Calculated properties

- clean Pt(111) surface, Al atom (in AlCl2; bonded to 2 Cl, and to 2 Pt of the surface) of the adsorbed product of the step AlCl3 → AlCl2* + Cl*, coverage 0.94 × 10¹⁴ cm⁻²: RPBE ΔSCF on r²SCAN+rVV10 geometries (remark: its lab check passed, but had no case like this; the program warned about the relaxation's electronic state; its calibration, in a metal, may not carry over; the product may have lower forms) Al 2p3/2 core-level binding energy relative to EF (calibrated against one experimental peak) 73.14 eV
- IGZO (InGaZnO4) (space group P2/m, no. 10), complex of a substitutional Sn impurity at the Ga site and a vacant In site, cation-ordered structure, In site coordinated by 6 O, average distance 2.19 Å, total magnetic moment 2 μB for q = +2 and 1 μB for q = +1: HISS (remark: the same atoms are lower as another defect; such values missed their lab check) luminescence band width at 0 K for capture of an electron by the defect with charge +2 0.53 eV
- SiO2/Si0.5Ge0.5(001) strained to Si, Si dangling bond (backed by two Si and one Ge, a centre of the Pb family) with added H near the interface, 0.9 angstroms inside the Si0.5Ge0.5 from interface 1: r²SCAN (remark: one site in one model; a lower structure may be missing; the same calculation in HSE06 missed its lab check) binding energy with respect to atomic H (positive = exothermic binding), q = 0 → 0 3.42 eV, binding energy relative to an isolated H atom (positive if bound) with the Fermi level at the valence band maximum of Si0.5Ge0.5 3.42 eV, energy cost of removing the bound H as a free atom with EF at mid-gap of Si0.5Ge0.5 3.31 eV, energy cost of removing the bound H as a free atom with EF at the conduction band edge of Si0.5Ge0.5 3.10 eV
- Ga2O3 with an amorphous structure, O atom (bonded to 3 Ga; 3.14 Å from the defect) at interstitial H (charge +1; as a hydroxyl; nearest metals Ga at 2.4 Å, Ga at 2.5 Å, Ga at 3.0 Å, Ga at 3.1 Å and Ga at 3.2 Å): r²SCAN (remark: such values missed their lab check; a learned potential made the glass) ¹⁷O quadrupolar coupling constant C_Q 6.06 MHz, asymmetry ηQ of the quadrupole coupling tensor 0.13
- fluorinated monoclinic ZrO2(-111), with 18.0 F per nm², ligand transfer F* + HCOOH → HCOO* + HF, which hands HCOO to a top Zr atom (originally bonded to 5 F and 3 O), 1.33 nm² cell: HSE06-D3(BJ)//r²SCAN+rVV10 (remark: r2SCAN+rVV10 missed its lab check on barriers; the product has a lower form; the starting site has a lower form; the surface is metastable, as it has a lower form) overall barrier height with desorption, max(Ej − Ei) for state j after state i 1.43 eV
- Pb diffusion in Rh (bulk): RPBE (remark: the same calculation in r2SCAN missed its lab check) activation energy for diffusion (including any defect formation energy) 3.00 eV
- amorphous Ga-Zn oxide (Ga:Zn = 2:1), O atom (bonded to 1 Ga and 2 Zn; to 2 Ga and 1 Zn without the defect; 3.95 Å from the defect) at an O vacancy (charge +2; the missing O was bonded to 3 Ga; nearest metals Ga at 1.7 Å, Ga at 1.9 Å, Ga at 2.5 Å, Ga at 3.3 Å and Zn at 3.3 Å): r²SCAN (remark: such values missed their lab check; a learned potential made the glass; includes a lasting rearrangement of the glass) ¹⁷O quadrupolar coupling constant C_Q 5.77 MHz, asymmetry ηQ of the quadrupole coupling tensor 0.61
- interstitial hydrogen in amorphous indium–gallium–tin–zinc oxide, In:Ga:Sn:Zn = 2:1:1:2: HSE06 (remark: a learned potential made the glass; not checked against measurements; some of its traps are shallow in r2SCAN, and may ionise in a larger cell) std. dev. across sites of the relative energy of OH with two neighboring trapped electrons vs. the hydride (charge -1) 0.42 eV
- initially bare hexagonal La2O3(0001), after replacing 0.8 O per nm² by 2 F each, reaction O(surface) + 2 HF(g) → 2 F(surface) + H2O(g), 1.20 nm² cell: HSE06//r²SCAN+rVV10 (remark: not checked against measurements) integral reaction energy at this coverage, averaged from zero coverage -2.31 eV
- surface step SiH3CH3* → CH3* + SiH3* on Si-terminated tetragonal MoSi2(112) with a preadsorbed I coverage of 5.6 nm⁻², cell cross-section 1.24 nm^2: rev-vdW-DF2 (remark: this method missed its lab check on clean surfaces' barriers; the barrier may be far too high, as the path may not begin at the reactant's lowest pose; the surface itself rearranges; the layer rearranges into a higher form than its reference, and a lower one may exist; the search may have missed a lower arrangement of the layer; the clean surface was searched harder than the layer; it binds differently on the clean surface) ETS(covered) − ETS(clean), both relative to the gas phase 1.00 eV
- interstitial H in amorphous In-Sn-Zn oxide (In:Sn:Zn = 1:1:1), 150-atom sample no. 4: HSE06 (relaxed in HSE06) + transition-state theory with r²SCAN prefactors (remark: a learned potential made the glass; the activation energy is too high, to judge by measurements on In-Ga-Zn oxides) common logarithm of the defect's diffusion coefficient in cm² s⁻¹, charge state +1, 100 °C -18.8, common logarithm of the defect's diffusion coefficient in cm² s⁻¹, charge state +1, 200 °C -15.1, common logarithm of the defect's diffusion coefficient in cm² s⁻¹, charge state +1, 300 °C -12.6, common logarithm of the defect's diffusion coefficient in cm² s⁻¹, charge state +1, 400 °C -10.9
- Co monomer on Ta(110) with a quarter of the first-layer atoms replaced by Mn: RPBE (remark: the same calculation in r2SCAN+rVV10 missed its lab check on metal adatoms; a lower site may have been missed; the adatom is partly embedded, or the surface buckles under it; functionals disagree on its spin; the clean slab's structure differs between functionals; the added element's arrangement is assumed) adatom adsorption energy E_ads (gas-phase atom as zero, negative if bound) -4.345 eV
- amorphous 3:1:1 indium-gallium-zinc oxide, In atom (with a share of the trapped electrons; neighbours O at 2.14, 2.15, 2.23 and 2.41 Å; nearest metal In at 2.85 Å; 4.0 Å from the defect) at interstitial H (charge -1; as a hydroxyl; nearest metals Zn at 2.3 Å, In at 2.5 Å, Zn at 2.5 Å, In at 2.7 Å and In at 3.0 Å): LAK on r²SCAN geometries (remark: such values missed their lab check, which had only other elements; a learned potential made the glass; metals trap two of the electrons, and in HSE06 such forms are almost never as stable as charge +1) ¹¹⁵In NQCC (C_Q) -319 MHz, asymmetry ηQ of the quadrupole coupling tensor 0.47
- reaction Ni(acac)* → Ni* + acac* on Ni/Si-terminated NiSi(010) (axes b < a < c), acac: acetylacetonate: harmonic transition-state theory on r²SCAN+rVV10//rev-vdW-DF2 (remark: the same calculation in rev-vdW-DF2 missed its lab check on barriers; the surface itself rearranges; no saddle was found on the path) lg(k_fwd/s⁻¹) at 200 °C 6.8, lg(k_fwd/s⁻¹) at 300 °C 8.2, lg(k_fwd/s⁻¹) at 400 °C 9.1, log10(k_rev/s⁻¹) at 300 °C, per site at unit coverages -5.1
- TaSi2-on-TaSi2(10-12) thermal ALD (Si termination, Ta(N(CH3)2)5 first, SiH3N(CH3)2 second), doses: 10 Pa for 2 s then 100 Pa for 10 s, with 5 s purges: a mean-field microkinetic model on optB88-vdW//rev-vdW-DF2 (worse than guessing on published processes) (remark: this model missed its lab check; the model has no sink for the precursor's carbon, so any that stays limits growth; saturation is unsure, as dense layers rebuild the surface; no growth of TaSi2, with solid SiC favoured; that may be false, as this functional puts deposition too far uphill) net growth per cycle of silicon at a deposition temperature of 200 °C 0.00 atoms/nm², net growth per cycle of tantalum at a deposition temperature of 200 °C 0.00 atoms/nm²
- beryllium and hafnium co-doped GaN, hexagonal BN-like polymorph with planarity enforced, 25% and 25% of cation sites respectively, σ = 0, single SQS configuration, Ga24Be12Hf12N48: GGA-PBEsol (remark: not checked against measurements) lattice parameter a 3.319 angstrom, unit-cell dimension along the c axis 4.669 angstrom